SrTiO3(001) (tetragonal, SrO-terminated), bare before adsorption of 5.0 HBr per nm², 1.21 nm^2 surface supercell / r2SCAN+rVV10 (remark: a rebuilt layer, which a real surface needn't reach; from a provisional projection) / mean ICOHP per Br-Sr bond, added Br with 3 Sr neighbors -1.01 eV / mean Br-Sr bond order (ICOBI) for added Br bonded to 3 Sr 0.16